Computed values

am-InGaZnO₄, O atom (bonded to 3 In, 1 Ga and 1 Zn; 2.48 Å from the defect) at an O vacancy holding one H (charge +1; as H on metal; the missing O was bonded to 1 In, 1 Ga and 2 Zn; nearest metals Ga at 2.0 Å, Zn at 2.2 Å, Zn at 2.4 Å, In at 3.0 Å and Ga at 3.1 Å)
functional: HSE06 on r²SCAN geometries
remark: such values missed their lab check; a learned potential made the glass
quadrupole coupling C_Q of ¹⁷O: 2.36 MHz